Calculated properties

We ran rev-vdW-DF2 on the reaction O2* → 2 O* on Ru(0001) precovered with 1.3 dmbd per nm² (1.59 nm² cell, dmbd: 2,3-dimethylbutadiene) and found that its O-O distance in the transition state (breaking bond) is 1.56 Å, its magnitude of the transition state's imaginary frequency (rigid slab) is 434 cm-1, its net Bader charge on the adsorbate in the transition state is -0.95 e and its zero-point correction to the forward barrier is -0.03 eV. When interstitial O in amorphous In-Ga-Zn oxide (In:Ga:Zn = 1:3:2) (at a site where it rests at charge 0 as a peroxide ion, with O bonded to Ga at 1.96 Å, Zn at 2.13 Å, and O bonded to Ga at 1.94 Å, Ga at 2.19 Å) is calculated with HSE06 (remark: a learned potential made the glass; not checked against measurements, and a related check on crystals missed; a single hole may be bound too weakly; one site in one model), the effective correlation energy U is -1.06 eV. We ran r²SCAN+rVV10 on the short-circuited Pt/PbZr0.5Ti0.5O3/Pt heterostructure (tetragonal P4mm film, all layers (001)-oriented) (17 cation planes thick, ending in PbO, ordered alloy, fcc Pt strained to fit the film, abrupt single-domain model, planes counted from the interface that the polarization points away from) (remark: not checked against measurements) and found that its mean cation Bader charge in cation plane 7 is 1.40 e, its mean cation Bader charge in cation plane 8 is 2.46 e, its mean cation Bader charge in cation plane 9 is 1.40 e, its mean cation Bader charge in cation plane 10 is 2.46 e, its mean cation Bader charge in cation plane 11 is 1.40 e and its mean cation Bader charge in cation plane 12 is 2.46 e. When an O atom (bonded to 2 In and 1 Ga; 2.56 Å from the defect) at an O vacancy holding one H (charge +1; as H on metal; the missing O was bonded to 2 In and 2 Ga; nearest metals Ga at 2.0 Å, In at 2.1 Å, Ga at 2.3 Å, In at 2.7 Å and Ga at 3.3 Å) in a-InGaO (In:Ga = 3:1) is calculated with HSE06 on r²SCAN geometries (remark: such values missed their lab check; a learned potential made the glass), the quadrupole coupling C_Q of ¹⁷O is 5.54 MHz.